{"compound": "CsNiAsF6", "space_group": "C2", "method": "r2SCAN+U", "electrons per atom (filled shells, As 4p)": 1.3, "band centre from the valence band top (filled shells, As 4p) [eV]": -5.10, "electrons per atom (filled shells, F 2p)": 5.6, "band centre from the valence band top (filled shells, F 2p) [eV]": -3.56}
{"compound": "PuBaO₂N", "space_group": "P4/mmm, No. 123", "method": "r2SCAN", "electrons per atom (filled shells, Ba 5p)": 5.9, "band centre from the valence band top (filled shells, Ba 5p) [eV]": -12.76, "electrons per atom (filled shells, Pu 6d)": 1.6, "band centre from the valence band top (filled shells, Pu 6d) [eV]": -3.98, "electrons per atom (filled shells, Pu 5f)": 5.0, "band centre from the valence band top (filled shells, Pu 5f) [eV]": -1.55}
{"compound": "C₄H₈CoO₇", "space_group": "P1̄, No. 2", "method": "r2SCAN+U+rVV10", "electrons per atom (filled shells, O 2p)": 4.9, "band centre from the valence band top (filled shells, O 2p) [eV]": -4.05}
{"compound": "Ni₁₆Zr₃Y₅As₁₂", "space_group": "P6̄2m, No. 189", "method": "r2SCAN", "electrons per atom (filled shells, Y 4d)": 2.3, "band centre from the Fermi level (filled shells, Y 4d) [eV]": -3.15, "electrons per atom (filled shells, Zr 4d)": 3.3, "band centre from the Fermi level (filled shells, Zr 4d) [eV]": -3.12, "electrons per atom (filled shells, Ni 3d)": 8.9, "band centre from the Fermi level (filled shells, Ni 3d) [eV]": -2.09}
{"compound": "Ta₂Si", "space_group": "I4/mcm, No. 140", "method": "r2SCAN", "electrons per atom (filled shells, Ta 5d)": 4.1, "band centre from the Fermi level (filled shells, Ta 5d) [eV]": -2.61, "electrons per atom (filled shells, Si 3p)": 2.9, "band centre from the Fermi level (filled shells, Si 3p) [eV]": -4.57}
{"compound": "Au₂MgBa", "space_group": "Pnma, No. 62", "method": "r2SCAN", "electrons per atom (filled shells, Ba 5p)": 6.0, "band centre from the Fermi level (filled shells, Ba 5p) [eV]": -14.06, "electrons per atom (filled shells, Au 5d)": 9.8, "band centre from the Fermi level (filled shells, Au 5d) [eV]": -4.77}
{"compound": "Ga₂Au₃Pd", "space_group": "C2/m, No. 12", "method": "r2SCAN", "electrons per atom (filled shells, Ga 4p)": 2.2, "band centre from the Fermi level (filled shells, Ga 4p) [eV]": -4.28}
{"compound": "NiAg₂NaCl₆", "space_group": "P1, No. 1", "method": "r2SCAN+U", "electrons per atom (filled shells, Ag 4d)": 9.7, "band centre from the valence band top (filled shells, Ag 4d) [eV]": -2.70, "electrons per atom (filled shells, Ni 3d)": 8.3, "band centre from the valence band top (filled shells, Ni 3d) [eV]": -3.94, "electrons per atom (filled shells, Cl 3p)": 5.6, "band centre from the valence band top (filled shells, Cl 3p) [eV]": -2.75}
{"compound": "InAuCe", "space_group": "P6̄2m, No. 189", "method": "r2SCAN", "electrons per atom (filled shells, Ce 5d)": 2.1, "band centre from the Fermi level (filled shells, Ce 5d) [eV]": -2.45, "electrons per atom (filled shells, Ce 4f)": 1.2, "band centre from the Fermi level (filled shells, Ce 4f) [eV]": -0.36, "electrons per atom (filled shells, Au 5d)": 9.5, "band centre from the Fermi level (filled shells, Au 5d) [eV]": -5.14}
{"compound": "K2Li4UO6", "space_group": "P-3m1", "method": "r2SCAN", "electrons per atom (filled shells, O 2p)": 4.9, "band centre from the valence band top (filled shells, O 2p) [eV]": -1.84}
{"compound": "Al₃Ni₅", "space_group": "Pbam, No. 55", "method": "r2SCAN", "electrons per atom (filled shells, Ni 3d)": 8.9, "band centre from the Fermi level (filled shells, Ni 3d) [eV]": -2.27, "electrons per atom (filled shells, Al 3p)": 2.4, "band centre from the Fermi level (filled shells, Al 3p) [eV]": -4.52}
{"compound": "C8H2O4Cl4", "space_group": "P21/c", "method": "r2SCAN+rVV10", "electrons per atom (filled shells, Cl 3p)": 5.0, "band centre from the valence band top (filled shells, Cl 3p) [eV]": -3.12}
{"compound": "TaAg₃Te₂Se₂", "space_group": "Cmm2, No. 35", "method": "r2SCAN+rVV10", "electrons per atom (filled shells, Ag 4d)": 9.8, "band centre from the valence band top (filled shells, Ag 4d) [eV]": -4.29, "electrons per atom (filled shells, Ta 5d)": 3.9, "band centre from the valence band top (filled shells, Ta 5d) [eV]": -2.95, "electrons per atom (filled shells, Te 5s)": 1.8, "band centre from the valence band top (filled shells, Te 5s) [eV]": -11.26}
{"compound": "Ni15SnSb4", "space_group": "P4/mmm", "method": "r2SCAN", "electrons per atom (filled shells, Sb 5s)": 1.6, "band centre from the Fermi level (filled shells, Sb 5s) [eV]": -11.13, "electrons per atom (filled shells, Sb 5p)": 3.5, "band centre from the Fermi level (filled shells, Sb 5p) [eV]": -5.52}
{"compound": "Ag2HgSeBr2", "space_group": "Cmc21", "method": "r2SCAN+rVV10", "electrons per atom (filled shells, Br 4p)": 5.6, "band centre from the valence band top (filled shells, Br 4p) [eV]": -2.62}
{"compound": "Np₂HgCl₆", "space_group": "C2/m, No. 12", "method": "r2SCAN+rVV10", "electrons per atom (filled shells, Hg 5d)": 10, "band centre from the valence band top (filled shells, Hg 5d) [eV]": -4.66, "electrons per atom (filled shells, Np 6d)": 1.6, "electrons per atom (filled shells, Np 5f)": 4.2, "band centre from the valence band top (filled shells, Np 5f) [eV]": -0.17, "electrons per atom (filled shells, Cl 3p)": 5.3}